Simulation summary

Q: What does r²SCAN give for Sc2InAl2GaN6 (space group Pm) (remark: doubtful)?
A: The hole eff. mass (directional harmonic avg.) is 0.593 m₀.

Q: What does GGA-PBEsol give for Na3TaSe2Po2 (space group Fmm2)?
A: The hole eff. mass (directional harmonic avg.) is 0.363 m₀, the arithmetic mean of the Voigt and Reuss shear moduli is 7.01 GPa, the VRH Young's modulus is 18.74 GPa, the Poisson's ratio (Hill) is 0.336 and the longitudinal wave speed cL in a polycrystal is 2.213 km s⁻¹.